We ran LC-ωPBE-D3(BJ)/SMD//B3LYP-D4 on the aqueous-phase oxidation of SiH(OH)-Si at its Si-Si bond (edge site, H-passivated Si10 cluster, (100) model) by H2O2 with NH3 (stepwise oxidation mechanism, with 3 additional explicit waters, etchant as a preformed complex at 1 M) (remark: this method missed its lab check) and found that its Gibbs energy of the reactant complex relative to the separated reactants (25 °C) is 14.0 kJ/mol, its Gibbs energy of the first transition state relative to the separated reactants (Si-O forms, 25 °C) is 51.2 kJ/mol, its Gibbs energy of the intermediate relative to the separated reactants (adduct, 25 °C) is 43.9 kJ/mol, its Gibbs energy of the second transition state relative to the separated reactants (Si-O forms, Si-Si breaks, O-O breaks and H transfer, 25 °C) is 60.6 kJ/mol and its Gibbs energy of the product complex relative to the separated reactants (25 °C) is -474.1 kJ/mol. When a near-interface H_i at the In0.5Ga0.5As(110)/Al2O3 interface (0.3 Å into the amorphous Al2O3 from interface 2, the lower (110) face of In0.5Ga0.5As against Al2O3, bonded to 1 As at charge +1, bonded to 1 As at charge -1) is calculated with TASK (remark: one site in one model; includes a wider rearrangement of the stack; the same calculation in HSE06 missed its lab check), the effective correlation energy U (charge 0) is 0.76 eV. When an ordered alloy with indium at a site fraction x = 1/16 on the copper sublattice of Cu (Fm-3m, #225) (charge-neutral Cu15In supercell (Im-3m) under uniaxial tensile stress along [110]) is calculated with RPBE, the true tensile stress (at 1% tensile strain) is 1.03 GPa, the true tensile stress (at 2.5% tensile strain) is 2.13 GPa, the true tensile stress (at 5% tensile strain) is 3.30 GPa, the true tensile stress (at 6.2% tensile strain) is 3.51 GPa, the true tensile stress (at 7.5% tensile strain) is 3.43 GPa and the true tensile stress (at 10% tensile strain) is 2.83 GPa. When an In atom (bonded to 6 O; 3.21 Å from the defect) at interstitial H (charge -1; as a hydroxyl; nearest metals In at 2.6 Å, In at 2.7 Å, In at 2.8 Å, Zn at 3.2 Å and In at 3.2 Å) in a-In–Ga–Zn–O with cation ratio In:Ga:Zn = 4:1:1 is calculated with LAK on r2SCAN geometries (remark: such values missed their lab check, which had only other elements; a learned potential made the glass; it may ionize in a larger cell; metals trap two of the electrons, and in HSE06 such forms are almost never as stable as charge +1), the quadrupole coupling C_Q of ¹¹⁵In is 144 MHz. We ran rev-vdW-DF2 on CH3CH2CH2(ads) → CH3CH2CH(ads) + H(ads) on clean Si-terminated ZrSi2(021), axes c < a < b (remark: not checked against measurements) and found that its reaction energy (each species adsorbed separately) is 0.32 eV. When Ti on Bi's site in rhombohedral Bi2Te3 (R-3m) (with the pure elements as reservoirs) is calculated with rev-vdW-DF2 with HSE06 band edges (remark: not checked against measurements), the formation energy with Fermi level in mid gap is -0.75 eV and the most stable charge with Fermi level in mid gap is 1 e. When a neutral Sn atom on Si's site in clean Si(001)-2×1, strained by +3.0% in its plane (2.51 nm² cell) is calculated with r2SCAN+rVV10, the mean length of the Sn atom's bonds to the host (in the top atomic layer) is 2.70 Å, the mean length of the Sn atom's bonds to the host (in the second atomic layer) is 2.61 Å, the mean length of the Sn atom's bonds to the host (in the third atomic layer (between the dimer rows)) is 2.60 Å, the mean length of the Sn atom's bonds to the host (in the third atomic layer (under a dimer row)) is 2.78 Å, the mean length of the Sn atom's bonds to the host (in the fourth atomic layer (between the dimer rows)) is 2.59 Å and the mean length of the Sn atom's bonds to the host (in the fourth atomic layer (under a dimer row)) is 2.55 Å. We ran TASK on a near-interface O_i at the GaN(0001)/Al2O3 interface (3.2 Å into the GaN from interface 1, the Ga face, (0001), of GaN against Al2O3, bonded to 4 Ga at charge +2, bonded to 2 Ga + 1 N at charge 0) (remark: one site in one model; includes a wider rearrangement of the stack; the defect moves or rebonds away from this site; the same calculation in HSE06 missed its lab check) and found that its effective correlation energy U (charge +1) is -0.32 eV.